orthorhombic ordered GaP0.75As0.25 [Cmc21], Ge atom occupying an As lattice site, 1 in 4; r²SCAN; unit-cell parameter a: 7.716 Å; b: 13.47 Å; cell length c: 6.421 Å; mean dopant-site bond length (CN = 4): 2.417 Å; per-atom volume change ΔV/V0: 0.058 %
trigonal ordered Sn0.5Ge0.5Se0.5Te0.5 [P3m1], P atom occupying a Se lattice site (site 2 of 3), 1 in 9; LDA; calculated widest band gap in the vicinity of the Fermi level: 0.302 eV; calculated energy gap between occupied and unoccupied states: 0.000 eV
TiSnPt2Se8, Fe atom occupying a Pt lattice site (site 1 of 2) in a sheet, 1 in 6; PBEsol (remark: doubtful: the moment doesn't fit the electron count, so bands are partly filled on this k-mesh); cell spin magnetic moment: 0.871 μB; largest single-site spin moment (m_max): 0.671 μB
tetragonal TaMoN [P4/nmm], As atom occupying a N lattice site, 6.25% As; r²SCAN; unit-cell parameter a: 3.108 Å; cell length c: 7.866 Å; mean dopant-site bond length (CN = 6): 2.423 Å; per-atom volume change ΔV/V0: 2.666 %
monoclinic V8Mo4Cr [C2/m]; optPBE-vdW; D(E) averaged from about 0.4 eV below to about 0.4 eV above EF: 1.073 states/eV per atom
monoclinic CsHSe(110) slab [P21/m], 10.8 Å film; PBEsol; electron affinity χ: 1.6 eV
tetragonal La4FeCo3Sn4N4 [I-42m]; MACE-MPA-0 (machine-learned potential); incompressibility: 96 GPa
hexagonal Sc3FeGa3Sn2 [P-62m]; r²SCAN+rVV10; V/N: 19 Å3/atom
hexagonal NbCu2(10-10) slab [P63/mmc], 8.4 Å film; r²SCAN; D(E) averaged from about 0.2 eV below to about 0.2 eV above EF: 0.990 states/eV per atom
Ti4TaAl5 [P2/m], (110) surface, 7.7 Å film; HSE06; D(E) averaged from about 0.2 eV below to about 0.2 eV above EF: 0.515 states/eV per atom
tetragonal BaMg6Al2 [P4/mmm], Au atom occupying a Mg lattice site (14-fold site), 8.33% Au; r²SCAN+SOC; D(E) averaged from about 0.4 eV below to about 0.4 eV above EF: 0.420 states/eV per atom
monoclinic In3NAsSb [Cm]; HSE03; D(E) averaged from about 0.4 eV below to about 0.4 eV above EF: 0.086 states/eV per atom